Simulation summary

Crystal & Symmetry & System & Theory & Remark & Result & measured \\
\hline
tetragonal Ti3NP & I4/mcm & - & r2SCAN & - & density 4.799 g/cm^3; mean NN distance 2.162 Å; lattice constant a 5.466 Å; lattice parameter c 8.735 Å; average nearest-neighbor distance at the 2-coordinate Ti site 2.074 Å & - \\
monoclinic BiCoHf3 & P2_1/m & - & PET-OMat-S (machine-learned potential) & - & lowest ω_opt(Γ) (< 0 if imaginary) 48.52 cm^-1 & - \\
2H-strontium nickelate & - & under 3 GPa pressure & vdW-DF & - & electron effective mass m* 1.40 m_0 & - \\
orthorhombic silver gallium telluride & Amm2 & - & WC & doubtful: it includes the strain energy of another functional's geometry & enthalpy of formation -0.1 eV/atom & AgGaTe2 (I-42d): formation enthalpy = -119.6 kJ/mol (298 K, EMF) \\
triclinic C8H14O6Se2 & P-1 & - & rVV10 & - & enthalpy of formation -0.5 eV/atom & - \\
monoclinic ULi2S3 & C2/m & - & PBEsol & - & cell volume per atom 19 Å³ per atom & - \\
tetragonal BiNdLaO2 & P4/mmm & - & PBEsol & - & calculated band gap 0.0 eV & - \\
tetragonal InNi6Mn & P4/mmm & in the MnPd6In lattice & PBEsol+DMFT & - & largest long-lived d-shell local moment in the paramagnetic state 3.843 Bohr magnetons; largest instantaneous d-electron local moment 3.945 Bohr magnetons & - \\
trigonal Ti2LuYO6 & P-3m1 & - & r2SCAN & - & density 6.032 g/cm^3; mean NN distance 2.042 Å; lattice constant a 3.467 Å; lattice parameter c 12.05 Å; average nearest-neighbor distance at the 5-coordinate Ti site 1.996 Å & - \\
cubic vanadium dioxide & Fm-3m & - & r2SCAN & - & lattice constant a 4.718 Å; density 5.245 g/cm^3; mean NN distance 2.043 Å; shortest interatomic distance involving V 2.043 Å & VO2 (monoclinic, P21/c): density = 4.65 g/cm³ (X-ray density) \\
Ni5Au & P4/mmm & - & MS0 & - & density of states N(E) averaged over approximately E_F ± 0.2 eV 0.784 states/eV per atom; spin polarization near the Fermi level -57.28 %; largest atomic spin magnetic moment 0.771 Bohr magnetons & - \\
Ni4Cu5 & I4/mmm & - & HSE06 & doubtful & enthalpy of formation 0.0 eV/atom & - \\
orthorhombic Co2FeTa2 & Immm & in the Zr2FeCo2 lattice & PBEsol+DMFT & - & largest long-lived d-shell local moment in the paramagnetic state 1.668 Bohr magnetons; largest instantaneous d-electron local moment 2.280 Bohr magnetons & - \\
hexagonal titanium diselenide & P6_3mc & under 1 GPa pressure & HSE06+D3(BJ) & doubtful: the average over energy may be far from the value at the Fermi level itself, and can even change the other way & density of states N(E) averaged over approximately E_F ± 0.2 eV 0.138 states/eV per atom & - \\
monoclinic C6H6N2O4S & Cc & - & rVV10 & doubtful & electron effective mass m* 6.25 m_0 & - \\
monoclinic ordered Sn0.5Ge0.5O2 & Cm & - & optPBE-vdW & - & enthalpy of formation -1.6 eV/atom & - \\